Relaxed structures from a DFT study of interstitial O near the interface of amorphous HfO2 on amorphous Al2O3

They can include metastable forms and reference structures, such as a clean host or a free molecule. Learned potentials proposed many of the starting structures, and made any amorphous part.

A periodic cell (Al52Hf40O159), relaxed in r2SCAN:
251
Lattice="11 0 0 0 11 0 0 0 23.3476" pbc="T T T"
O 6.627 2.68 0.006
O 0.717 4.517 0.125
Al 3.375 7.162 0.12
Hf 10.984 6.558 0.224
Hf 1.198 9.558 0.315
Hf 4.684 2.247 0.425
O 2.44 0.205 0.47
O 9.639 3.016 0.523
O 6.988 7.217 0.647
O 3.777 5.476 0.651
Hf 8.169 1.72 0.857
Hf 4.462 10.036 1.011
O 8.885 10.82 0.992
O 1.397 7.688 1.213
Hf 8.025 8.935 1.176
O 9.838 8.004 1.334
O 4.436 7.824 1.492
O 0.955 1.902 1.608
O 7.536 4.975 1.608
O 6.311 10.001 1.745
Hf 5.523 5.809 1.842
O 5.11 3.697 1.948
O 4.386 1.053 1.995
Hf 0.069 3.704 2.096
O 10.266 5.575 2.078
O 0.615 10.007 2.205
O 3.093 9.826 2.531
Hf 2.258 0.703 2.697
O 7.133 1.543 2.712
O 1.727 4.333 2.923
Hf 0.156 8.14 2.986
O 8.084 9.109 3.284
Hf 8.559 5.282 3.358
O 9.56 3.406 3.495
O 6.799 6.497 3.492
Hf 5.297 2.575 3.632
O 4.345 6.228 3.591
O 1.829 7.17 3.624
Hf 3.622 8.139 3.558
Hf 6.894 10.698 3.725
O 3.494 1.687 4.119
O 9.639 7.028 4.119
O 5.141 9.496 4.125
O 7.057 3.898 4.275
O 1.2 0.855 4.385
Hf 2.642 5.136 4.423
O 8.876 0.404 4.5
O 4.492 4.083 4.615
O 0.066 9.04 4.827
Hf 8.409 2.37 4.917
Hf 7.683 7.896 4.876
O 6.389 1.442 5.168
Hf 10.714 10.972 5.333
Hf 5.833 5.49 5.399
O 1.923 3.516 5.501
O 7.94 5.898 5.575
O 3.355 8.123 5.59
O 6.984 9.806 5.668
O 1.466 6.056 5.908
O 5.948 7.486 5.936
Hf 2.637 1.611 6.014
O 10.29 1.961 6.056
O 10.197 5.051 6.054
Hf 10.623 7.175 6.081
Hf 4.911 9.303 6.231
O 4.179 0.214 6.29
O 8.948 8.441 6.339
O 3.989 5.559 6.639
O 8.191 3.101 6.783
O 1.484 10.984 6.75
O 4.284 2.753 6.913
Hf 0.758 4.188 6.983
Hf 5.678 1.273 7.294
Hf 2.751 7.067 7.345
O 0.966 8.221 7.321
O 9.995 10.611 7.347
O 6.405 5 7.354
Hf 8.516 5.008 7.39
Hf 8.025 9.848 7.486
O 7.782 0.826 7.653
O 1.616 2.41 7.818
O 9.745 6.728 7.888
O 5.921 10.158 7.948
Hf 9.538 1.774 7.977
O 3.757 8.737 8.024
Hf 4.731 4.253 8.227
O 1.56 5.51 8.314
Hf 0.822 10.002 8.272
O 10.132 3.798 8.362
O 5.999 2.651 8.8
O 4.068 0.955 8.945
O 3.929 6.169 9.271
O 8.524 9.15 9.329
O 0.042 0.773 9.354
O 8.326 5.433 9.501
Hf 4.372 9.98 9.544
O 3.251 3.642 9.56
Hf 2.205 1.767 9.68
Hf 9.356 7.181 9.82
O 2.185 10.428 9.787
O 8.943 2.16 9.94
O 1.572 7.631 9.975
O 0.273 8.356 9.954
O 5.886 8.476 10.093
Hf 2.144 5.264 10.187
O 0.936 3.675 10.496
Hf 9.541 4.012 10.49
O 5.871 0.013 10.635
Hf 5.438 2.065 10.681
O 5.495 4.13 10.87
Hf 4.718 7.077 10.912
O 10.554 5.941 10.956
Hf 7.349 9.642 11.042
O 3.654 8.816 11.198
Hf 10.201 0.902 11.265
O 3.611 1.72 11.33
O 8.468 7.86 11.508
Hf 1.586 9.019 11.594
O 8.3 0.308 11.741
O 1.241 1.433 11.664
O 3.105 6.11 11.875
O 8.251 4.414 12.026
O 10.186 2.777 12.081
Al 6.523 4.694 12.109
O 6.247 6.476 12.075
O 10.936 10.12 12.079
Al 0.894 3.214 12.232
O 6.417 2.137 12.573
Al 10.738 6.268 12.726
Al 2.706 1.269 12.792
O 1.054 7.495 12.876
Al 7.557 7.347 12.988
O 6.918 9.107 12.975
O 0.698 4.819 13.072
O 2.099 10.437 13.225
Al 8.078 1.378 13.258
O 2.216 2.939 13.414
O 9.097 6.305 13.545
O 9.812 0.78 13.646
Al 2.71 6.612 13.606
O 4.193 0.654 13.657
O 6.6 4.595 13.889
Al 0.268 10.7 13.896
Al 8.384 4.558 13.989
O 3.501 8.211 13.968
Al 5.59 1.603 14.082
O 8.612 2.819 14.264
Al 3.576 10.027 14.292
O 6.976 0.52 14.442
O 4.357 5.88 14.381
Al 6.823 9.759 14.628
Al 1.507 4.106 14.706
O 6.755 7.302 14.725
O 0.846 1.201 14.89
Al 10.185 2.129 14.907
Al 4.888 7.546 14.977
Al 5.352 4.628 15.104
O 1.948 5.851 15.087
O 5.165 9.499 15.239
O 10.786 9.655 15.239
O 5.175 2.823 15.327
O 10.8 3.837 15.316
O 8.188 9.206 15.615
O 8.41 5.212 15.793
O 3.015 10.783 15.797
Al 8.171 7.332 15.908
O 2.36 3.195 16.018
Al 2.155 1.337 16.071
O 9.943 7.105 16.223
O 9.601 1.213 16.306
Al 10.211 5.198 16.448
Al 9.293 10.415 16.385
Al 0.026 8.473 16.547
O 4.294 7.34 16.638
Al 2.243 6.271 16.832
O 5.808 4.891 16.854
Al 4.297 10.319 17.029
Al 5.461 2.413 17.108
O 1.599 7.936 17.187
O 5.245 0.746 17.262
O 7.21 2.842 17.32
Al 7.598 4.644 17.301
O 0.684 5.531 17.374
O 7.318 7.173 17.479
Al 8.467 1.646 17.557
O 7.973 10.967 17.607
O 10.313 9.713 17.681
O 2.442 1.543 17.775
Al 2.52 3.39 17.807
Al 5.576 7.621 17.803
O 9.552 4.351 17.919
O 3.164 5.189 17.908
O 5.499 9.344 18.013
O 2.933 10.07 18.24
O 4.382 3.168 18.39
Al 4.879 4.976 18.458
Al 2.077 8.666 18.737
Al 6.864 10.216 18.713
O 1.14 3.569 18.957
O 7.572 5.108 19.034
O 9.108 2.019 19.122
Al 0.108 5.07 19.059
O 5.286 6.59 19.173
Al 2.638 0.509 19.288
Al 7.977 6.939 19.258
Al 10.622 10.379 19.337
O 9.712 6.826 19.473
O 7.646 8.822 19.501
O 0.812 0.636 19.577
Al 8.777 3.816 19.563
O 0.631 8.978 19.711
O 3.017 7.917 20
O 6.658 0.43 20.053
O 1.074 6.241 20.056
Al 0.952 2.321 20.191
O 2.717 2.017 20.299
O 5.317 4.437 20.271
Al 3.943 3.235 20.443
Al 8.245 1.243 20.529
O 10.212 4.216 20.535
Al 10.936 7.55 20.476
O 9.396 10.757 20.521
O 3.716 10.642 20.585
O 7.788 3.034 20.82
Al 2.653 6.326 20.865
Al 5.693 6.071 20.998
O 7.248 6.931 20.997
Al 5.264 0.284 21.235
O 2.969 4.56 21.199
Al 7.24 8.677 21.217
Al 3.967 8.878 21.18
O 5.042 2.251 21.457
O 5.654 9.369 21.465
Al 6.389 3.454 21.695
O 4.331 6.971 21.767
O 0.455 2.446 21.895
O 10.967 8.067 22.181
O 8.348 1.061 22.287
Al 10.324 3.855 22.35
O 6.346 5.067 22.449
Al 9.402 10.648 22.398
O 1.976 6.403 22.544
O 8.325 9.199 22.465
O 9.381 5.487 22.724
O 0.127 10.975 22.762
O 3.164 8.935 22.869
O 5.121 0.359 23.004
Al 2.509 4.594 22.985
Al 1.32 1.533 23.209
O 2.825 2.828 23.263
Al 7.746 5.738 23.327

A periodic cell (Al52Hf40O159), relaxed in r2SCAN:
251
Lattice="11 0 0 0 11 0 0 0 23.3476" pbc="T T T"
O 0.775 4.547 0.073
Hf 0.078 6.597 0.127
Hf 4.71 2.346 0.411
Hf 1.197 9.502 0.372
O 9.69 3.11 0.493
O 3.763 5.479 0.494
O 2.413 0.171 0.574
O 7.151 7.267 0.643
Hf 8.188 1.861 0.804
Hf 4.571 10.008 0.97
O 1.762 7.566 1.131
O 10.149 8.334 1.063
Hf 8.106 8.962 1.074
O 4.435 7.861 1.3
O 8.666 -0.001 1.45
O 7.543 4.963 1.567
O 1.014 1.972 1.678
Hf 5.336 5.875 1.849
O 6.377 9.863 1.765
O 5.086 3.824 1.925
O 4.374 1.259 1.996
O 10.367 5.871 2.005
Hf 0.184 3.863 2.054
O 1.025 9.665 2.42
O 6.99 1.696 2.565
O 3.548 9.996 2.674
Hf 2.399 0.753 2.762
O 1.76 4.366 3
Hf 10.709 8.026 3.05
Hf 2.893 8.068 3.041
O 8.492 8.959 3.134
Hf 8.377 5.219 3.338
O 3.916 6.336 3.301
O 9.697 3.569 3.41
Hf 7.563 10.91 3.365
O 6.592 6.42 3.504
Hf 5.266 2.681 3.607
O 1.305 7.013 3.712
O 9.335 0.642 4.242
O 3.495 1.858 4.156
O 9.391 6.873 4.202
O 7.239 3.846 4.318
O 1.322 0.792 4.461
O 4.533 4.277 4.593
Hf 2.556 5.243 4.587
Hf 7.431 7.929 4.718
O 6.371 9.741 4.66
O 3.159 8.573 4.934
O 10.807 8.982 4.886
Hf 8.834 2.608 5.035
O 7.338 1.151 5.142
O 6.022 1.686 5.393
Hf 10.839 10.916 5.424
O 1.897 3.551 5.564
Hf 5.647 5.582 5.701
O 7.685 6.045 5.811
O 5.724 7.608 5.854
O 9.944 4.875 6.034
Hf 4.591 9.298 6.005
Hf 2.578 1.632 6.094
O 1.195 6.027 6.072
Hf 10.428 7.137 6.079
O 4.067 0.239 6.181
O 10.423 2.04 6.25
O 8.58 8.585 6.202
O 3.728 5.935 6.433
O 8.127 3.057 6.906
O 1.395 10.971 6.851
Hf 0.594 4.071 7.011
O 4.248 2.8 7.117
O 0.796 8.209 7.316
O 9.834 10.627 7.345
Hf 5.52 1.189 7.424
O 6.21 4.944 7.54
Hf 8.357 5.008 7.482
Hf 7.86 9.82 7.567
Hf 2.422 6.97 7.659
O 5.817 10.038 7.688
O 7.61 0.777 7.835
O 9.568 6.784 7.847
O 3.628 8.671 7.83
O 1.597 2.397 7.855
Hf 9.363 1.759 8.102
O 10.032 3.783 8.441
O 1.514 5.257 8.383
Hf 0.574 9.947 8.379
Hf 4.799 4.029 8.694
O 3.865 0.74 8.757
O 5.95 2.4 9.039
O 4.075 5.904 9.348
O 8.313 9.15 9.322
O 10.953 0.781 9.382
Hf 4.231 9.833 9.445
O 8.309 5.428 9.549
Hf 2.178 1.645 9.641
O 3.115 3.504 9.757
Hf 9.369 7.282 9.844
O 2.077 10.299 9.759
O 2.041 7.284 9.859
O 10.884 8.69 9.916
O 8.861 2.155 10.032
O 5.763 8.42 10.043
Hf 2.096 5.246 10.302
Hf 9.544 4.027 10.533
O 5.801 10.913 10.452
O 0.718 3.775 10.565
O 5.525 3.976 10.892
Hf 4.574 7.059 10.92
Hf 5.552 1.866 10.952
O 10.494 6.038 11.005
Hf 7.229 9.592 11.06
O 3.575 8.845 11.213
Hf 10.164 0.836 11.315
O 3.668 1.482 11.272
Hf 1.452 8.841 11.311
O 8.352 7.848 11.49
O 1.247 1.442 11.601
O 8.218 0.251 11.783
O 3.154 5.973 12.004
O 8.228 4.41 12.083
Al 6.495 4.703 12.115
O 6.151 6.455 12.068
O 10.963 10.098 12.108
O 10.136 2.684 12.159
Al 0.84 3.171 12.235
O 6.47 2.076 12.741
Al 2.708 1.203 12.752
Al 10.71 6.267 12.768
O 1.073 7.446 12.836
Al 7.486 7.316 12.984
O 6.812 9.076 12.992
O 0.625 4.778 13.094
O 2.118 10.459 13.23
Al 8.111 1.309 13.355
O 2.223 2.914 13.36
O 4.252 0.636 13.637
O 9.048 6.331 13.573
Al 2.694 6.627 13.62
O 9.807 0.702 13.699
O 6.568 4.559 13.903
Al 0.333 10.648 13.869
Al 8.359 4.515 14
O 3.525 8.192 13.998
Al 5.619 1.526 14.225
O 8.616 2.781 14.332
Al 3.569 10.016 14.26
O 4.355 5.846 14.477
O 7.01 0.447 14.55
Al 1.512 4.097 14.669
O 6.737 7.301 14.744
Al 6.821 9.679 14.667
O 0.869 1.196 14.875
Al 10.222 2.103 14.911
Al 4.876 7.511 15.011
O 1.932 5.846 15.065
Al 5.353 4.588 15.152
O 10.825 9.62 15.211
O 10.825 3.804 15.333
O 5.163 9.488 15.3
O 5.205 2.769 15.431
O 8.227 9.161 15.608
O 8.423 5.194 15.798
O 3.092 10.84 15.772
Al 8.207 7.286 15.879
Al 2.192 1.358 16.031
O 2.399 3.211 15.978
O 9.98 7.064 16.204
O 9.679 1.203 16.335
Al 9.319 10.407 16.343
Al 10.253 5.18 16.427
Al 0.05 8.441 16.504
O 4.282 7.321 16.676
Al 2.299 6.265 16.799
O 5.849 4.889 16.883
Al 4.349 10.308 16.995
O 1.629 7.924 17.135
Al 5.524 2.378 17.194
Al 7.634 4.666 17.33
O 0.745 5.494 17.331
O 5.345 0.698 17.407
O 7.261 2.851 17.373
O 7.351 7.166 17.47
Al 8.537 1.658 17.562
O 10.335 9.685 17.627
O 8.015 10.986 17.588
O 2.515 1.564 17.735
Al 2.543 3.4 17.77
Al 5.605 7.613 17.795
O 9.604 4.38 17.93
O 3.204 5.173 17.897
O 5.511 9.322 18.01
O 2.965 10.089 18.181
O 4.424 3.165 18.422
Al 4.916 4.982 18.457
Al 2.136 8.672 18.657
Al 6.829 10.3 18.659
O 1.178 3.54 18.94
Al 0.178 5.043 19.005
O 9.157 2.06 19.133
O 7.633 5.144 19.064
Al 2.705 0.52 19.238
O 5.322 6.589 19.167
Al 8.009 7.009 19.25
Al 10.702 10.391 19.217
O 0.873 0.645 19.528
O 9.73 6.921 19.463
O 7.63 8.904 19.475
Al 8.837 3.856 19.575
O 0.707 9.013 19.637
O 1.136 6.278 19.91
O 3.087 7.946 19.916
O 6.72 0.454 20.09
Al 1.015 2.305 20.192
O 2.768 2.001 20.285
O 5.383 4.452 20.263
Al 3.999 3.22 20.37
Al 0.02 7.583 20.393
O 9.477 10.796 20.395
Al 8.29 1.29 20.532
O 10.285 4.262 20.527
O 3.807 10.665 20.517
Al 2.714 6.337 20.726
O 7.873 3.062 20.861
Al 5.745 6.119 20.973
O 7.277 7.022 20.983
O 3.007 4.559 21.074
Al 3.993 8.915 21.136
Al 7.259 8.765 21.189
Al 5.299 0.338 21.255
O 5.096 2.269 21.404
Al 6.413 3.52 21.629
O 5.674 9.412 21.564
O 4.347 7.002 21.698
O 0.483 2.418 21.895
O 0.076 8.127 22.09
Al 9.571 10.643 22.144
O 8.499 1.03 22.311
Al 10.376 3.879 22.321
O 6.412 5.13 22.398
O 1.963 6.381 22.362
O 8.404 9.33 22.418
O 9.45 5.555 22.707
Al 2.533 4.593 22.844
O 3.112 8.992 22.765
O 0.103 10.979 22.907
O 5.16 0.443 23.033
O 2.836 2.828 23.194
Al 1.349 1.554 23.284
O 6.651 2.758 23.282
Al 7.792 5.747 23.326
Al 3.314 7.185 23.336

A periodic cell (Al52Hf40O159), relaxed in r2SCAN:
251
Lattice="11 0 0 0 11 0 0 0 23.3476" pbc="T T T"
Al 7.726 5.721 0.017
O 0.774 4.602 0.115
Hf 10.966 6.638 0.204
O 2.456 0.433 0.356
Hf 4.784 2.285 0.46
Hf 1.312 9.758 0.538
O 9.733 3.034 0.557
O 3.838 5.569 0.561
O 6.922 7.214 0.661
Hf 8.218 1.79 0.806
Hf 4.545 10.072 1.033
O 9.76 8.054 1.198
Hf 7.941 8.918 1.168
O 1.387 7.799 1.391
O 4.383 7.893 1.385
O 8.496 10.921 1.486
O 7.463 4.999 1.644
O 1.114 2.097 1.682
Hf 5.422 5.865 1.905
O 4.421 1.06 1.999
O 5.088 3.744 1.958
O 10.175 5.644 2.05
O 6.214 9.811 2.07
Hf 0.077 3.856 2.176
O 2.923 9.938 2.246
O 0.457 10.131 2.328
O 7.073 1.76 2.595
Hf 2.377 0.895 2.764
Hf 2.913 7.981 3.036
Hf 10.723 8.345 3.037
O 1.658 4.491 3.075
O 8.413 9.064 3.235
Hf 8.47 5.287 3.375
O 3.92 6.299 3.355
O 9.581 3.495 3.538
Hf 7.416 10.933 3.499
O 6.623 6.508 3.56
Hf 5.398 2.69 3.698
O 1.248 7.258 3.895
O 3.582 1.865 4.14
O 4.42 9.105 4.119
O 9.475 6.984 4.157
O 7.123 3.958 4.35
O 9.077 0.628 4.429
O 1.354 0.927 4.463
O 4.57 4.268 4.638
Hf 2.649 5.161 4.646
Hf 7.603 7.932 4.819
O 3.148 8.882 4.91
O 10.8 9.166 4.919
O 6.55 1.529 5.105
Hf 8.49 2.539 5.069
O 6.837 9.862 5.267
Hf 10.844 0.087 5.427
O 1.98 3.496 5.585
Hf 5.765 5.593 5.661
O 7.818 5.998 5.722
O 10.087 4.992 6.021
Hf 10.63 7.163 6.009
O 5.892 7.619 5.981
O 4.279 0.29 6.106
Hf 2.701 1.627 6.133
O 1.371 5.979 6.107
O 10.344 2.091 6.189
Hf 4.805 9.318 6.166
O 8.806 8.406 6.332
O 3.852 6.013 6.407
O 1.474 0.007 6.803
O 8.113 3.15 6.926
O 4.421 2.841 7.019
Hf 0.658 4.103 7.001
Hf 5.725 1.269 7.216
O 1.002 8.215 7.261
O 9.939 10.611 7.331
Hf 7.947 9.818 7.41
O 7.779 0.811 7.503
O 6.311 5.018 7.521
Hf 8.497 5.081 7.461
Hf 2.573 6.929 7.715
O 1.643 2.405 7.836
O 3.719 8.699 7.849
O 5.893 10.148 7.791
O 9.82 6.74 7.856
Hf 9.475 1.766 8.076
Hf 0.673 9.93 8.328
O 10.1 3.791 8.406
O 1.555 5.277 8.419
O 3.891 0.81 8.684
Hf 4.95 4.035 8.67
O 6.06 2.342 8.962
O 8.354 9.159 9.231
O -0.001 0.785 9.35
O 4.144 5.9 9.29
Hf 4.289 9.941 9.449
O 8.377 5.464 9.51
Hf 2.226 1.659 9.628
O 3.228 3.5 9.695
O 2.132 10.337 9.732
Hf 9.46 7.306 9.793
O 2.235 7.286 9.931
O 0.003 8.676 9.872
O 8.895 2.169 9.978
O 5.784 8.447 10.018
Hf 2.196 5.193 10.308
O 0.807 3.738 10.544
Hf 9.587 4.043 10.504
O 5.845 10.926 10.475
O 5.623 3.977 10.792
Hf 5.589 1.87 10.895
Hf 4.535 7.133 10.87
O 10.545 6.022 10.976
Hf 7.286 9.571 10.991
O 3.627 8.947 11.241
Hf 10.193 0.836 11.282
O 3.705 1.479 11.267
Hf 1.515 8.876 11.337
O 8.404 7.845 11.441
O 1.276 1.421 11.597
O 8.255 0.254 11.729
O 8.247 4.415 12.028
Al 6.519 4.748 12.049
O 3.224 5.928 12.009
O 6.15 6.487 12.007
O 10.162 2.692 12.111
O 10.973 10.088 12.082
Al 0.868 3.153 12.227
Al 2.729 1.185 12.745
O 6.463 2.047 12.702
Al 10.743 6.255 12.739
O 1.113 7.431 12.808
Al 7.506 7.322 12.933
O 6.87 9.079 12.949
O 0.649 4.762 13.081
O 2.116 10.43 13.214
Al 8.113 1.291 13.31
O 2.238 2.892 13.363
O 9.068 6.315 13.535
Al 2.732 6.586 13.62
O 4.232 0.621 13.668
O 9.819 0.703 13.662
O 6.574 4.569 13.836
Al 0.328 10.637 13.857
Al 8.364 4.511 13.953
O 3.524 8.171 13.991
Al 5.624 1.507 14.202
O 8.618 2.775 14.28
Al 3.564 9.99 14.267
O 7.021 0.432 14.513
O 4.362 5.843 14.478
Al 6.828 9.662 14.632
Al 1.518 4.066 14.672
O 6.745 7.295 14.705
O 0.858 1.172 14.877
Al 10.21 2.086 14.896
Al 4.886 7.511 15.005
Al 5.376 4.582 15.11
O 1.935 5.819 15.066
O 10.812 9.603 15.197
O 10.822 3.783 15.32
O 5.171 9.471 15.276
O 5.219 2.778 15.379
O 8.219 9.144 15.603
O 8.406 5.17 15.771
O 3.039 10.765 15.792
Al 8.194 7.268 15.859
Al 2.172 1.314 16.047
O 2.389 3.171 15.989
O 9.967 7.045 16.184
O 9.638 1.181 16.308
Al 9.31 10.383 16.337
Al 10.228 5.148 16.414
Al 0.04 8.423 16.491
O 4.294 7.333 16.671
Al 2.256 6.238 16.804
O 5.84 4.852 16.862
Al 4.321 10.284 17.012
Al 5.488 2.381 17.154
O 1.61 7.903 17.155
O 5.273 0.709 17.302
Al 7.627 4.606 17.305
O 0.702 5.482 17.339
O 7.238 2.804 17.362
O 7.338 7.139 17.453
Al 8.514 1.619 17.561
O 10.345 9.677 17.624
O 8.005 10.943 17.595
O 2.447 1.535 17.761
Al 2.518 3.375 17.784
Al 5.601 7.605 17.798
O 9.558 4.308 17.899
O 3.175 5.163 17.89
O 5.513 9.322 18.038
O 2.941 10.074 18.235
O 4.386 3.147 18.403
Al 4.887 4.952 18.433
Al 2.085 8.659 18.686
Al 6.88 10.218 18.697
O 1.139 3.543 18.945
Al 0.117 5.048 19.013
O 7.595 5.077 19.046
O 9.158 2 19.134
O 5.313 6.557 19.156
Al 8.003 6.918 19.214
Al 10.674 10.357 19.243
Al 2.662 0.529 19.275
O 9.743 6.737 19.33
O 7.676 8.812 19.479
O 0.829 0.625 19.59
Al 8.808 3.793 19.567
O 0.634 8.944 19.67
O 1.111 6.226 19.979
O 3.037 7.957 19.966
O 6.709 0.431 20.069
Al 0.949 2.32 20.206
O 2.713 2.038 20.313
O 5.339 4.413 20.263
Al 10.92 7.484 20.359
O 9.396 10.699 20.382
Al 8.284 1.237 20.534
Al 3.938 3.249 20.454
O 10.245 4.191 20.55
O 3.773 10.711 20.557
O 7.821 2.993 20.833
Al 2.662 6.376 20.804
Al 5.743 6.068 20.946
O 7.295 6.937 20.967
Al 3.968 8.966 21.121
O 2.982 4.626 21.174
Al 7.234 8.674 21.183
Al 5.316 0.311 21.251
O 5.666 9.387 21.43
O 5.044 2.252 21.477
Al 6.396 3.477 21.637
O 4.394 7.011 21.68
O 0.513 2.45 21.948
O 10.72 7.863 22.036
Al 9.473 10.49 22.133
O 8.518 0.974 22.309
Al 10.361 3.894 22.382
O 6.384 5.08 22.393
O 2.015 6.548 22.518
O 8.238 9.277 22.499
O 9.372 5.459 22.78
O 3.208 9.031 22.82
O 0.013 10.674 22.823
O 5.313 0.361 23.049
Al 2.553 4.739 22.957
Al 1.552 1.888 23.286
O 6.687 2.73 23.303
O 2.971 3.014 23.272
Al 3.534 7.243 23.277
